Computed values

Q: What does r²SCAN with a full core hole give for an O atom (neighbours Ga at 1.84 Å (which has 3 O), In at 2.12 Å (5 O), In at 2.13 Å (6 O); 2.94 Å from the defect) at an O vacancy (charge 0; the missing O was bonded to 2 Ga and 1 Zn; nearest metals Zn at 1.3 Å, Ga at 1.6 Å, Ga at 1.7 Å, Ga at 3.5 Å and In at 3.8 Å) in reduced-density amorphous InGaZnO4 (ρ = 4.75 g cm⁻³) (broadened by 1 eV, energy scale aligned to the experimental peak of ZnO) (remark: such values missed their lab check; a learned potential made the glass)?
A: The O K-edge absorption onset at a cross section of 0.25 Mb is 531.68 eV, the intensity-weighted mean energy of the O K-edge absorption (528–548 eV) is 538.42 eV, the photon energy of the 1st of 3 absorption maxima at the oxygen K edge is 533.8 eV, the energy of the 2nd of 3 peaks in the O K-edge XANES is 536.4 eV and the energy of the 3rd of 3 absorption maxima at the oxygen K edge is 538.3 eV.

Q: What does r²SCAN with half a core hole give for the mean spectrum of 32 random O atoms in amorphous In-Ga-Zn oxide (In:Ga:Zn = 1:3:2) (defect-free, 1 eV broadening, energy scale calibrated to ZnO's measured peak) (remark: such values missed their lab check; a learned potential made the glass)?
A: The O K-edge absorption onset at a cross section of 0.25 Mb is 532.22 eV, the intensity-weighted mean energy of the O K-edge absorption (528–548 eV) is 539.03 eV and the oxygen K-shell absorption peak energy E_p (only peak) is 536.1 eV.

Task: estimate the r²SCAN with a full core hole result for an O atom (neighbours Zn at 1.88 Å (which has 4 O), In at 2.15 Å (5 O), In at 2.19 Å (5 O)) in amorphous In-Ga-Zn oxide (In:Ga:Zn = 2:1:1) (defect-free, quenched sample 4, 1 eV broadening, energy scale calibrated to ZnO's measured peak) (remark: such values missed their lab check; a learned potential made the glass).
Answer: O K-edge absorption onset at a cross section of 0.25 Mb 531.38 eV, intensity-weighted mean energy of the O K-edge absorption (528–548 eV) 538.14 eV, photon energy of the 1st of 3 absorption maxima at the oxygen K edge 533.3 eV, energy of the 2nd of 3 peaks in the O K-edge XANES 541.0 eV and energy of the 3rd of 3 absorption maxima at the oxygen K edge 543.4 eV

Task: estimate the LAK with a full core hole on r²SCAN geometries result for an O atom (neighbours Zn at 1.86 Å (which has 4 O), Zn at 1.90 Å (4 O), Zn at 1.92 Å (4 O)) in amorphous In-Ga-Zn oxide (In:Ga:Zn = 1:3:6) (defect-free, quenched sample 1, 1 eV broadening, energy scale calibrated to ZnO's measured peak) (remark: such values missed their lab check; a learned potential made the glass).
Answer: O K-edge absorption onset at a cross section of 0.25 Mb 531.49 eV, intensity-weighted mean energy of the O K-edge absorption (528–548 eV) 538.34 eV, photon energy of the 1st of 3 absorption maxima at the oxygen K edge 534.2 eV, energy of the 2nd of 3 peaks in the O K-edge XANES 536.8 eV and energy of the 3rd of 3 absorption maxima at the oxygen K edge 542.8 eV

Task: estimate the LAK with a full core hole on r²SCAN geometries result for an O atom (neighbours Ga at 1.85 Å (which has 4 O), Zn at 1.94 Å (4 O), Zn at 1.99 Å (5 O)) in non-crystalline In–Ga–Zn oxide with [In]:[Ga]:[Zn] = 5:1:6 (sample 2, generated by quenching, no defect introduced, smeared by 1 eV, energy axis anchored to the peak position measured for ZnO) (remark: such values missed their lab check; a learned potential made the glass).
Answer: O K-edge absorption onset at a cross section of 0.25 Mb 532.33 eV, intensity-weighted mean energy of the O K-edge absorption (528–548 eV) 538.24 eV, photon energy of the 1st of 2 absorption maxima at the oxygen K edge 534.7 eV and energy of the 2nd of 2 peaks in the O K-edge XANES 539.1 eV

Task: estimate the r²SCAN with half a core hole result for an O atom (neighbours Zn at 1.98 Å (which has 4 O), Zn at 2.00 Å (4 O), In at 2.13 Å (6 O), Zn at 2.16 Å (5 O)) in non-crystalline In–Ga–Zn oxide with [In]:[Ga]:[Zn] = 4:2:3 (sample 4, generated by quenching, no defect introduced, smeared by 1 eV, energy axis anchored to the peak position measured for ZnO) (remark: such values missed their lab check; a learned potential made the glass).
Answer: O K-edge absorption onset at a cross section of 0.25 Mb 531.10 eV, intensity-weighted mean energy of the O K-edge absorption (528–548 eV) 538.76 eV, photon energy of the 1st of 2 absorption maxima at the oxygen K edge 534.3 eV and energy of the 2nd of 2 peaks in the O K-edge XANES 538.6 eV

Q: What does LAK with a full core hole on r²SCAN geometries give for an O atom (neighbours Ga at 1.90 Å (which has 5 O), In at 2.12 Å (6 O), In at 2.22 Å (6 O), Zn at 2.27 Å (5 O)) in amorphous In-Ga-Zn oxide (In:Ga:Zn = 4:1:1) (defect-free, quenched sample 4, rearranged to a lower form, 1 eV broadening, energy scale calibrated to ZnO's measured peak) (remark: such values missed their lab check; a learned potential made the glass)?
A: The O K-edge absorption onset at a cross section of 0.25 Mb is 531.93 eV, the intensity-weighted mean energy of the O K-edge absorption (528–548 eV) is 538.21 eV, the photon energy of the 1st of 2 absorption maxima at the oxygen K edge is 534.2 eV and the energy of the 2nd of 2 peaks in the O K-edge XANES is 539.4 eV.

Q: What does r²SCAN with a full core hole give for an O atom (neighbours Ga at 1.80 Å (which has 4 O), Zn at 1.91 Å (4 O), Zn at 1.95 Å (4 O)) in amorphous In-Ga-Zn oxide (In:Ga:Zn = 1:1:2) (defect-free, quenched sample 4, 1 eV broadening, energy scale calibrated to ZnO's measured peak) (remark: such values missed their lab check; a learned potential made the glass)?
A: The O K-edge absorption onset at a cross section of 0.25 Mb is 532.28 eV, the intensity-weighted mean energy of the O K-edge absorption (528–548 eV) is 538.59 eV, the photon energy of the 1st of 2 absorption maxima at the oxygen K edge is 534.5 eV and the energy of the 2nd of 2 peaks in the O K-edge XANES is 536.6 eV.